HSE06 predicts that tetragonal Na2HgTe2 (#139) has a computed band gap of 1.6 eV.

HSE06 gives Ta2Nb2CN (P3m1) a computed band gap of 0.0 eV.

PBEsol gives orthorhombic AlIn3Sb2Bi2 (#42) a computed band gap of 0.0 eV.

r2SCAN0 gives Ga2S2Te (I41md) a computed band gap of 4.0 eV.

DD-r2SCANH gives rhombohedral Be2Zn3Se5 (#160) a computed band gap of 3.5 eV.

r²SCAN gives monoclinic Rb2HfCl2I4 (#12) a computed band gap of 2.7 eV.

OFR2 predicts that cubic TaRhPtCu (#216) has a computed band gap of 0.0 eV.

HSE06 predicts that Rb2LaBiTe4 (P2/m) has a computed band gap of 2.1 eV.

HSE06 predicts that cubic TiV2Ru (#216) has a computed band gap of 0.0 eV.

evGW0@r2SCAN predicts that orthorhombic lithium tetraselenophosphate (#31) (at a pressure of 6 GPa) has a computed band gap of 3.6 eV.

r²SCAN predicts that tetragonal IrCo2AlGa2 (#107) has a computed band gap of 0.0 eV.

HSE06 gives rhombohedral strontium monosilicide (#166) (same cell size and shape as SrAl) a computed band gap of 0.0 eV.

HSE06 gives orthorhombic ordered Sc0.4Al0.6N (#44) a computed band gap of 3.9 eV.

HSEsol predicts that tetragonal La3ZnN3 (#123) has a computed band gap of 0.0 eV.

HSE06 predicts that rhombohedral YSc2AlN4 (#166) (biaxially strained by -0.8% in the (10-10) plane) has a computed band gap of 1.1 eV.

HSE12s+SOC predicts that monoclinic Cu2GeSeTe2 (#8) has a computed band gap of 0.0 eV.

HISS gives trigonal Pt3Au2 (#164) a computed band gap of 0.0 eV.

B3LYP gives triclinic TlTeH (#2) ((100)-plane biaxial strain: +1.6%, cell clamped out of plane) (remark: doubtful) a computed band gap of 0.8 eV.

HSE06 gives trigonal BaHOBr (#156) a computed band gap of 5.4 eV.

DD-RSH-CAM gives Na4ZnAsP (R3m) a computed band gap of 1.8 eV.

WC predicts that Ti2Ag2C (R-3m) has a computed band gap of 0.0 eV.

LDA gives Zr2Ta2SiGe (Imma) (-1% biaxial strain in the (001) plane) a computed band gap of 0.0 eV.

PBEsol gives monoclinic ordered Si0.5Ge0.375Sn0.125 (#8) (biaxially strained by -3% in the (001) plane) a computed band gap of 0.0 eV.

HSEsol gives orthorhombic YAu (#63) a computed band gap of 0.0 eV.